DFT results

InAl3N4 (indium aluminum nitride) (space group Cm, no. 8), V_Al× (site 1 of 3), 32 atoms per supercell | DFT-PBEsol (remark: doubtful: the moment doesn't fit the electron count, so bands are partly filled on this k-mesh) | net spin moment of the cell: 2.106 μB | largest spin moment on one atom: 0.421 μB
Li2TaNbO6 (lithium tantalum niobium oxide) (space group R3, no. 146), Mg_Li (site 1 of 2), 1-in-8 replacement | DFT-PBE (remark: doubtful) | net spin moment of the cell: 0.228 μB | largest spin moment on one atom: 0.045 μB
SrB4S7 (space group Pmn21, no. 31), As_S (site 4 of 4), doped with 3.57% arsenic | DFT-PBE | net spin moment of the cell: 1 μB | largest spin moment on one atom: 0.285 μB
HfZr3O8 (hafnium zirconium oxide) (space group I-42m, no. 121), Y_Zr (site 2 of 2), doped with 16.7% yttrium | DFT-PBEsol (remark: doubtful) | net spin moment of the cell: 0.344 μB | largest spin moment on one atom: 0.045 μB
Al4GeO8 (space group C2/m, no. 12), Zn_Al (4-fold site), doped with 12.5% zinc | DFT-PBE | net spin moment of the cell: 1 μB | largest spin moment on one atom: 0.192 μB
boron nitride (space group Cmc21, no. 36), Si_N, +1% (11-20) epitaxial strain, dopant fraction 1/16 | DFT-PBEsol | net spin moment of the cell: 1 μB | largest spin moment on one atom: 0.193 μB
GaAlAs2 (space group P3m1), neutral As vacancy (site 4 of 6), 48-atom cell | DFT-PBE (remark: doubtful: the moment doesn't fit the electron count, so bands are partly filled on this k-mesh) | net spin moment of the cell: 0.778 μB | largest spin moment on one atom: 0.043 μB
InGaB2N4 (space group I-4, no. 82), V_B× (site 2 of 2), 32 atoms per supercell | WC | net spin moment of the cell: 3 μB | largest spin moment on one atom: 0.515 μB
Na3BiO4 (sodium bismuth oxide) (space group P2/c, no. 13), Ge_Bi, 1-in-4 replacement | DFT-r2SCAN | net spin moment of the cell: 1 μB | largest spin moment on one atom: 0.413 μB
spinel cadmium gallium oxide, V_Ga×, 28 atoms per supercell | DFT (LDA) | net spin moment of the cell: 3 μB | largest spin moment on one atom: 0.406 μB
tetragonal germanium(IV) oxide, N_O, 1-in-16 replacement | DFT-PBEsol | net spin moment of the cell: 1 μB | largest spin moment on one atom: 0.299 μB
Zn2Ga3AlO8 (zinc gallium aluminum oxide) (space group R-3m, no. 166), V_Zn×, 28 atoms per supercell | DFT-PBEsol | net spin moment of the cell: 2 μB | largest spin moment on one atom: 0.423 μB